Within PBE, SrCaZr2O6 (space group P4/mmm) is found to have a computed Eg of 3.33 eV.
Within r2SCAN, Zr3W3C5 (space group Cm) is found to have a formation energy of -0.55 eV atom⁻¹.
PtNiGeSi (space group P21) was studied in PBE, where its unit-cell parameter a equals 4.946 Å, its cell length b equals 4.601 Å, its unit-cell parameter c equals 5.146 Å, its density equals 10.21 g cm⁻³, its mean distance to the closest neighbouring atom equals 2.425 Å and its β angle of the conventional unit cell equals 99.96 °.
Within PBE, ScBiGa2O6 (space group R3) is found to have a density of 6.861 g cm⁻³, a mean distance to the closest neighbouring atom of 2.022 Å, a unit-cell parameter a of 5.418 Å, a unit-cell parameter c of 13.98 Å and a Sc-site bond length averaged over the 6 nearest neighbours of 2.158 Å.
Within PBE, AgCu2Br3 (space group Cmcm) is found to have a me* of 0.30 m0.
Within vdW-DF-cx, MoVTe4 (space group P-6m2) is found to have an average DOS within approximately ±0.2 eV of the Fermi level of 0.247 states/eV per atom, a degree of spin polarisation around EF of -30.14 % and a largest atomic spin magnetic moment of 0.969 μB.
Within PBEsol, WReS2Se2 (space group P3m1) (remark: doubtful: it includes the strain energy of another functional's geometry) is found to have a formation energy of -0.49 eV atom⁻¹.
LaYAl2O6 (space group Imm2) was studied in PBEsol, where its me* equals 0.78 m0.